Computed values

formula; symmetry; functional; result
TiRa3S5; I4/mcm; r²SCAN+rVV10; "mean force-constant self-term for Ra 64 N/m; mean force-constant self-term for Ti 333 N/m; mean force-constant self-term for S 99 N/m"
Mo2YCaO8; I-4; r²SCAN+U; "mean force-constant self-term for Ca 117 N/m; mean force-constant self-term for Y 197 N/m; mean force-constant self-term for Mo 735 N/m; mean force-constant self-term for O 232 N/m"
SnIn2MgO6; R3; r2SCAN; "mean force-constant self-term for Mg 147 N/m; mean force-constant self-term for In 268 N/m; mean force-constant self-term for Sn 426 N/m; mean force-constant self-term for O 203 N/m"
SrUO4; Pbcm; r2SCAN; "mean force-constant self-term for Sr 90 N/m; mean force-constant self-term for U 674 N/m; mean force-constant self-term for O 164 N/m"